DFT results

Crystal & Symmetry & System & Functional & Mean atomic volume [Å^3/atom] \\
\hline
La3Sc2N5 & C2/m & +1.5% biaxial strain in the (001) plane & MACE-MPA-0+D3(BJ) (machine-learned potential) & 15.5 \\